Computed values

Calculations on a foreign Sn atom on the (100) crystal face of Cu (Fm-3m) ((9 -1 1) vicinal slab, no reconstruction, steps ∥ [011], terraces 11.4 Å across, 1 Sn/7.6 Å of step, Sn-for-Cu substitution in the surface layer at the step foot) with PBEsol yield a vertical position with respect to the bulk-terminated step edge (positive upward) of -1.15 Å, a lateral distance from the unrelaxed step edge (positive towards the lower terrace) of 1.65 Å and a minimum Sn-Cu distance of 2.49 Å.
Calculations on atomic S_ads on the (111) face of Pt (Fm-3m) (stepped (332) slab, no reconstruction, step type: B (close-packed, triangular microfacet), terrace width: 12.8 Å, coverage: 1 S per 8.3 Å of step, site: step, bonded neighbors: 1 edge Pt) with PBEsol yield a vertical position with respect to the bulk-terminated step edge (positive upward) of 1.77 Å, a lateral distance from the unrelaxed step edge (positive towards the lower terrace) of 0.94 Å and a minimum S-Pt distance of 2.11 Å.
With PBEsol, we obtain for a foreign Al atom on the (0001) crystal face of Ru (P6_3/mmc) (Al replacing one surface-layer Ru atom every 8.1 Å along the foot of the close-packed, square-faceted A step, on unreconstructed vicinal (01-19) with alternating A and B steps an average of 10.5 Å apart) a vertical position with respect to the bulk-terminated step edge (positive upward) of -1.97 Å, a lateral distance from the unrelaxed step edge (positive towards the lower terrace) of 1.61 Å and a minimum Al-Ru distance of 2.64 Å.
With PBEsol, we obtain for a foreign Cd atom on the (111) crystal face of Ni (Fm-3m) (stepped (557) surface, no reconstruction, close-packed A steps separated by 12.0 Å terraces, one topmost-layer Ni replaced by Cd every 7.3 Å along the bottom of the step) a vertical position with respect to the bulk-terminated step edge (positive upward) of -1.32 Å, a lateral distance from the unrelaxed step edge (positive towards the lower terrace) of 1.60 Å and a minimum Cd-Ni distance of 2.45 Å.